Simulation summary

RbTi2F9 (C2/c); r²SCAN, of the electrons alone, at long wavelengths; refractive index: 1.486; n$_{max}$ − n$_{min}$: 0.025
CsMnCrI$_{6}$ (cesium manganese chromium iodide) (C2); r²SCAN+U; average volume per atom: 41.4 Å^3/atom